- BaMnF₅ (P2₁2₁2₁): r2SCAN+U theoretical bandgap 1.92 eV
- Pb2(HF2)(PF6)F2 (P-1): r2SCAN+rVV10 theoretical bandgap 6.05 eV
- Ag₂SiTe₃ (Cc): r2SCAN+rVV10 theoretical bandgap 0.71 eV
- Ba4CoTaO8 (Cmmm): r2SCAN+U theoretical bandgap 1.81 eV